First-principles data

(100) Ti2NiZn5 surface (I4/mmm), slab thickness = 5.7 Å; PBEsol; specific surface energy 1.7 J/m2
(100) MgY4In3 surface (I4/mmm), slab thickness = 10.5 Å; PBEsol; specific surface energy 1.1 J/m2
MoRh2Al (P4/mmm), (110) surface, 4.0 Å film; r2SCAN+D3(BJ)+SOC; specific surface energy 2.9 J/m2
(11-20) Ni2CuAl4 surface (R3m), slab thickness = 5.5 Å; PET-OMat-S (machine-learned potential); specific surface energy 1.3 J/m2
(110) HfIr2Zn surface (Fm-3m), slab thickness = 8.8 Å; PBEsol; specific surface energy 2.3 J/m2
(110) ordered Ta0.5Nb0.5W surface (P4/mmm), slab thickness = 9.1 Å; PBEsol; specific surface energy 3.0 J/m2
(001) CaNi4Si6 surface (I-42m), slab thickness = 8.4 Å; HSE06 (remark: doubtful: it includes the strain energy of another functional's geometry); specific surface energy 1.1 J/m2
(100) In2AlSb3 surface (Pmmn), slab thickness = 5.0 Å; PBEsol; specific surface energy 0.4 J/m2